| Crystal | Space group | Case | Theory | Remark | ⁶⁹Ga isotropic hyperfine coupling [MHz] | b(⁶⁹Ga) (axial hf term, A∥ = a + 2b) [MHz] |
|---|---|---|---|---|---|---|
| wurtzite GaN | P63mc | F on N's site next to Zn on Ga's site, charge 0, spin 1/2, about C1 symmetry, nucleus: Ga with 4 N at 1.94 to 1.95 Å, 3.15 Å from the atom with the most spin | r2SCAN on HSE06 geometries | this charge is never the stable one; the isotropic part lacks core polarization; in a test radical the isotropic part was over 25% off the all-electron value | 80.7 | 3.17 |
| beta-Ga2O3 | C2/m | Be on Ga's site next to Ge on Ga's site, charge +1, spin 1/2, on the Ga site with 4 O at a mean 1.84 Å and the Ga site with 4 O at a mean 1.84 Å, about C1 symmetry, nucleus: Ga with 6 O at 1.94 to 2.09 Å, 4.17 Å from the atom with the most spin | DD-PBE0 on HSE06 geometries | the isotropic part lacks core polarization | -3.85 | 0.22 |